r2SCAN+rVV10 run on clean TiN(100) surface, S atom (bonded to 3 O and C) of intact adsorbed MeSO3H, adsorption density 0.86 nm⁻² (remark: at best metastable, as a reacted form is lower) finished: shortest bond length S-O = 1.43 Å, longest bond length S-O = 1.63 Å, bond length S-C = 1.75 Å, height above the adsorbate-free surface's top heavy atom = 3.1 Å
r2SCAN+rVV10 run on Si(100)-(2×1), with one OH and one H on each dimer, and every OH on the same side of the row, S atom (in CH4O2S, which has no bond to the surface; bonded to 2 O and C) of reacted MeSO3H (split into CH4O2S (with no bond to the surface) and O (on Si)), coverage 0.85 per nm² (remark: other products may be lower) finished: shortest bond length S-O = 1.47 Å, longest bond length S-O = 1.64 Å, bond length S-C = 1.79 Å, height above the adsorbate-free surface's top heavy atom = 1.4 Å